## Hf4CN2 (P1, No. 1), 75% unlike-species pairs, P1 ordering
HSE results
remark: doubtful: it includes the strain energy of another functional's geometry
relative energy E_rel (reference: C2/m ordering): -22.24 meV per atom

## W-Rh-Co-Al compound W2Rh2CoAl5 (P1, No. 1), Cm-type ordering
PET-OMat-S (machine-learned potential) results
relative energy E_rel (reference: C2/m ordering): 4.523 meV per atom